Simulation summary

Compound  Case  Method  ¹⁷O isotropic hyperfine coupling constant [MHz]  Anisotropic part b of the ¹⁷O hyperfine interaction (A∥ = a_iso + 2b) [MHz]  ¹⁷O quadrupolar coupling constant C_Q [MHz]  Spin density integrated over the atom's Voronoi cell [electrons]
low quartz (SiO2)  (Mg_Si + C_O) complex, charge -1, spin 1/2, about C1 symmetry, nucleus: O with 2 Si at 1.61 to 1.63 Å, 2.88 Å from the atom with the most spin  PBEsol on HSE06 geometries  -3.71  -2.17  -4.05  0.013